low quartz (O2Si), missing O atom, net spin 0 μB at charge 0 and 1 μB at charge -1
functional: DD-r2SCAN
remark: the same atoms are lower as another defect; from an extrapolated curve; such values missed their lab check
lattice relaxation energy in charge state -1, starting from the relaxed structure of charge state 0: 1.98 eV
mean number of phonons emitted (Huang–Rhys factor) on relaxing in charge state -1 from the charge 0 geometry: 60

monoclinic HfO2 [P21/c], Li incorporated on the Hf sublattice, net spin 0 μB at charge -1 and 1 μB at charge -2, in a metastable form at charge -2
functional: HSE06
remark: one charge is never the lowest (negative U); such values missed their lab check
lattice relaxation energy in charge state -2, starting from the relaxed structure of charge state -1: 3.97 eV

beta-N4Si3, Se incorporated on the N sublattice, on the N site with 3 Si neighbours at a mean 1.74 Å, net spin 0 μB at charge -1 and 1 μB at charge -2, in a metastable form at charge -1
functional: DD-r2SCAN
remark: it has rearranged away from the named sites; one charge is never the lowest (negative U); such values missed their lab check
lattice relaxation energy in charge state -1, starting from the relaxed structure of charge state -2: 1.13 eV
mean number of phonons emitted (Huang–Rhys factor) on relaxing in charge state -1 from the charge -2 geometry: 44
accepting-mode phonon energy ħΩ for charge state -1, along the -1/-2 configuration coordinate: 22 meV
lattice relaxation energy in charge state -2, starting from the relaxed structure of charge state -1: 1.28 eV
mean number of phonons emitted (Huang–Rhys factor) on relaxing in charge state -2 from the charge -1 geometry: 46
accepting-mode phonon energy ħΩ for charge state -2, along the -1/-2 configuration coordinate: 24 meV

diamond cubic Si [Fd-3m], Ag on Si's site next to interstitial H, net spin 2 μB at charge 0 and 1 μB at charge -1
functional: HISS
remark: the spin is unsure; such values missed their lab check
lattice relaxation energy in charge state 0, starting from the relaxed structure of charge state -1: 0.17 eV
mean number of phonons emitted (Huang–Rhys factor) on relaxing in charge state 0 from the charge -1 geometry: 11
accepting-mode phonon energy ħΩ for charge state 0, along the 0/-1 configuration coordinate: 15 meV
lattice relaxation energy in charge state -1, starting from the relaxed structure of charge state 0: 0.14 eV
mean number of phonons emitted (Huang–Rhys factor) on relaxing in charge state -1 from the charge 0 geometry: 11
accepting-mode phonon energy ħΩ for charge state -1, along the 0/-1 configuration coordinate: 13 meV